Formula, Symmetry, System, Functional, Formation energy [eV]
tetragonal BaSrNb2O6, #123, "Vac_Nb×, 30-atom supercell, elemental reference states", SevenNet-0 (machine-learned potential), 1.77